Calculated properties

LDA (VWN) predicts that NiRhSi$_{4}$ (P4/mmm) (remark: doubtful: it includes the strain energy of another functional's geometry) has a mixing enthalpy with respect to Fm-3m NiSi$_{2}$ and Fm-3m RhSi$_{2}$ of -24.98 meV/atom.
LDA gives NiRh3Si8 (Pm-3m) (remark: doubtful: it includes the strain energy of another functional's geometry) a mixing enthalpy with respect to Fm-3m NiSi$_{2}$ and Fm-3m RhSi$_{2}$ of -24.59 meV/atom.